Within HSE06 on r2SCAN+rVV10 geometries, a free-standing (100) slab of nonpolar orthorhombic (Pbcn) ZrO2 with 6 cation layers (indices defined for lattice constants 5.0, 5.6, 5.2 Å, nothing adsorbed) (remark: not checked against measurements; the Pbcn crystal isn't quite a minimum; it may have no barrier to the lower form; only metastable) is found to have a magnitude of the vacuum-level step across the film of 0.03 eV.